Compound  System  Functional  Remark  Result
interstitial H near the orthorhombic HfO₂(100)/amorphous Al₂O₃ interface  3.5 Å into the amorphous Al2O3 from interface 1, bonded to 1 O at charge +1, bonded to 2 Al at charge -1  HISS  one site in one model; a metastable level in HSE06; the same calculation in HSE06 missed its lab check  trap level E_t(0/-1) referenced to E_V of orthorhombic HfO₂ 3.06 eV
interface-adjacent O vacancy for o-HfO₂(100) on a-SiO₂  0.7 Å into the orthorhombic HfO2 from interface 1, at a site bonded to 2 Hf  DFT (r2SCAN)  one site in one model; the same calculation in HSE06 missed its lab check  trap level E_t(+1/0) referenced to E_V of orthorhombic HfO₂ 4.13 eV